Crystal  Space group  Theory  Remark  Formation energy [eV/atom]
Nb3SnTe6  P6322  DFT-HSE06  doubtful: it includes the strain energy of another functional's geometry  -0.51
Cu3TeO3F3  R3  DFT-r2SCAN  -  -1.18
Hf8Ru3Zn  P4/mmm  optB86b-vdW  doubtful: it includes the strain energy of another functional's geometry  -0.40
Hg$_2$TlNaSb$_2$  P$\bar{3}$m1, trigonal  PBEsol+D3(BJ)  doubtful: it includes the strain energy of another functional's geometry  -0.08
CuScS$_2$  R$\bar{3}$m, rhombohedral  DFT-PBEsol  -  -1.22
C$_{18}$H$_{10}$F$_2$N$_2$Se$_4$  P$\bar{1}$, triclinic  r2SCAN+D3(BJ)  -  -0.07
AgCuNi$_8$La$_4$Sb$_6$  I$\bar{4}$2m, tetragonal  BEEF-vdW  doubtful: it includes the strain energy of another functional's geometry  -0.62
V2Re7  P-3m1  DFT-PBEsol  -  -0.02